First-principles data

- orthorhombic NaFeTiO4 (Pmc21, no. 26), elements: metals: r2SCAN+U energy of the cheapest swap of two unlike atoms -0.06 eV
- Lu2FeIr5B2 (P4/mbm), elements: metals: r2SCAN energy of the cheapest swap of two unlike atoms 2.06 eV